Calculated properties

Compound	System	Theory	Remark	Result
a-MoO3 with 4.1 OH/nm² (Mo native oxide model)	reaction Ru(EtCp)2 → C14H17Ru* + H* (by C-H scission; Ru(EtCp)2 = bis(ethylcyclopentadienyl)ruthenium) at a full inhibitor layer of pyridine (bound by pyridine → C5H4N* + H*; 2.0 per nm²), less one molecule per cell,, surface cell area 1.46 nm², p = 10 Pa	transition-state theory on optB88-vdW//r2SCAN+rVV10	not checked against measurements; an unconfirmed saddle; its electronic state is in doubt; one patch of a glass that a learned potential made; the product can fall back, so it assumes a further step that takes 1 s; with estimated vibrations	base-10 logarithm of the per-site net rate in s⁻¹ at 150 °C, assuming no competing reactions -19.3; base-10 logarithm of the per-site net rate in s⁻¹ at 250 °C, assuming no competing reactions -18.3; base-10 logarithm of the per-site net rate in s⁻¹ at 350 °C, assuming no competing reactions -17.6
amorphous HfO2 with 6.7 OH/nm²	reaction O-H* + InMe3 → O-InMe2* + CH4 (InMe3 = trimethylindium) at a full inhibitor layer of (dimethylamino)trimethylsilane (bound by SiMe3(NMe2) + H* → SiC3H9* + C2H7N; 2.5 per nm²), surface cell area 1.19 nm², p = 10 Pa	transition-state theory on optB88-vdW//r2SCAN+rVV10	not checked against measurements; one patch of a glass that a learned potential made; with estimated vibrations	base-10 logarithm of the per-site net rate in s⁻¹ at 150 °C, assuming no competing reactions -1.8; base-10 logarithm of the per-site net rate in s⁻¹ at 250 °C, assuming no competing reactions -2.2; base-10 logarithm of the per-site net rate in s⁻¹ at 350 °C, assuming no competing reactions -2.4
hydroxyl-covered wurtzite ZnO(0001) (bridging OH coverage 5.6 nm⁻²)	reaction SiMe3(NMe2) → SiMe3* + NMe2* (SiMe3(NMe2) = (dimethylamino)trimethylsilane), surface cell area 1.08 nm², p = 10 Pa	transition-state theory on r2SCAN+rVV10	this method missed its lab check on sticking probabilities; a lower path may exist; an unconfirmed saddle; includes a rearrangement of the surface; other bonds change too; the polar slab has an unscreened field; the product can fall back, so it assumes a further step that takes 1 s; the saddle may be that of another motion; with estimated vibrations	base-10 logarithm of the per-site net rate in s⁻¹ at 150 °C, assuming no competing reactions -0.3; base-10 logarithm of the per-site net rate in s⁻¹ at 250 °C, assuming no competing reactions -0.9; base-10 logarithm of the per-site net rate in s⁻¹ at 350 °C, assuming no competing reactions -1.4
clean (0001) surface of ruthenium	reaction Ru(tmm)(CO)3 → Ru(tmm)(CO)2* + CO* (Ru(tmm)(CO)3 = tricarbonyl(trimethylenemethane)ruthenium) at a full inhibitor layer of phenylphosphonic acid (bound by PhPO3H2 → PC6H6O3* + ½ H2; 1.9 per nm²), less one molecule per cell,, surface cell area 1.57 nm², p = 10 Pa	transition-state theory on optB88-vdW//r2SCAN+rVV10	not checked against measurements; from a constrained structure, not a true saddle; no saddle was found; the product can fall back, so it assumes a further step that takes 1 s; with estimated vibrations	base-10 logarithm of the per-site net rate in s⁻¹ at 150 °C, assuming no competing reactions 0.8; base-10 logarithm of the per-site net rate in s⁻¹ at 250 °C, assuming no competing reactions 0.7; base-10 logarithm of the per-site net rate in s⁻¹ at 350 °C, assuming no competing reactions 0.6
bare (001) face of TiSi2 in the C54 structure (Strukturbericht notation)	reaction Hf(MeCp)2Me(OMe) → C14H19HfO* + H* (by C-H scission; Hf(MeCp)2Me(OMe) = methoxo(methyl)bis(methylcyclopentadienyl)hafnium), surface cell area 1.57 nm², p = 10 Pa	transition-state theory on optB88-vdW//r2SCAN+rVV10	r2SCAN+rVV10 missed its lab check on sticking probabilities; a lower, reacted state exists; assumes that the H is carried off; the saddle may be that of another motion; the slab has a lower form; with estimated vibrations	base-10 logarithm of the per-site net rate in s⁻¹ at 150 °C, assuming no competing reactions 4.1; base-10 logarithm of the per-site net rate in s⁻¹ at 250 °C, assuming no competing reactions 4.1; base-10 logarithm of the per-site net rate in s⁻¹ at 350 °C, assuming no competing reactions 4.0; base-10 logarithm of the per-site net rate in s⁻¹ at 450 °C, assuming no competing reactions 4.0
bare Mo(110)	reaction CH3S* → CH3* + S* at a full inhibitor layer of methanethiol (bound by MeSH → CH3S* + ½ H2; 7.8 per nm²), 1.54 nm² cell	transition-state theory on optB88-vdW//r2SCAN+rVV10	r2SCAN+rVV10 missed its lab check on layers' densities and losses; the product can fall back, so it assumes a further step that takes 1 s; the products may lie far above their lowest places; with estimated vibrations	base-10 logarithm of the per-site net rate in s⁻¹ at 150 °C, assuming no competing reactions 2.7; base-10 logarithm of the per-site net rate in s⁻¹ at 250 °C, assuming no competing reactions 2.1; base-10 logarithm of the per-site net rate in s⁻¹ at 350 °C, assuming no competing reactions 1.7
wurtzite CoO(0001) with 5.7 bridging OH per nm² (a model of cobalt's native oxide)	reaction MoCl5 → MoCl4* + Cl* at a full inhibitor layer of butylphosphonic acid (bound by BuPO3H2 → PC4H10O3* + H*; 2.8 per nm²), 1.40 nm² cell, gas at 10 Pa	transition-state theory on rev-vdW-DF2//r2SCAN+rVV10	not checked against measurements; a product has no bond to the surface, and might desorb; from a constrained structure, not a true saddle; other bonds change too; the product can fall back, so it assumes a further step that takes 1 s; this method nearly closes the oxide's gap; with estimated vibrations	base-10 logarithm of the per-site net rate in s⁻¹ at 250 °C, assuming no competing reactions 1.2; base-10 logarithm of the per-site net rate in s⁻¹ at 400 °C, assuming no competing reactions -0.3; base-10 logarithm of the per-site net rate in s⁻¹ at 550 °C, assuming no competing reactions -2.7
clean (110) surface of tungsten	reaction Zr(NMe2)4 → Zr(NMe2)3* + NMe2* (Zr(NMe2)4 = tetrakis(dimethylamido)zirconium) at a full inhibitor layer of butanethiol (bound by BuSH → C4H9S* + ½ H2; 6.1 per nm²), surface cell area 1.48 nm², p = 10 Pa	transition-state theory on r2SCAN+rVV10	not checked against measurements; a surface atom is drawn up, over an unknown barrier; from a constrained structure, not a true saddle; the final products' energy is unknown; with estimated vibrations	base-10 logarithm of the per-site net rate in s⁻¹ at 150 °C, assuming no competing reactions -102.2; base-10 logarithm of the per-site net rate in s⁻¹ at 250 °C, assuming no competing reactions -84.0; base-10 logarithm of the per-site net rate in s⁻¹ at 350 °C, assuming no competing reactions -71.5